| Crystal | System | Theory | Remark | Net Mo growth per cycle (100 °C) [atoms/nm²] |
|---|---|---|---|---|
| thermally activated ALD of Mo on molybdenum (110) with a MoI4 half-cycle followed by the AlH3(N(CH3)3) half-cycle | doses: 10 Pa for 2 s then 100 Pa for 10 s, with 5 s purges | a mean-field microkinetic model on rev-vdW-DF2 (worse than guessing on published processes) | this model missed its lab check; some by-products' volatility is assumed; saturation is unsure, as dense layers rebuild the surface; by-products leave only because the model's crowding weakens their binding; the cycles deposit an excess of the co-reactant's metal, off the film's composition, with solid Mo3Al8 favoured; the co-reactant alone keeps depositing its own metal | 10 |